At the MACE-MPA-0 (machine-learned potential) level, orthorhombic Ca2AgBiO4 (Pmc21) shows a ΔHf of -1.84 eV/atom.